P3 Se1 Y4 (I4/mmm, no. 139) / DFT (r2SCAN) / ΔHf: -1.98 eV per atom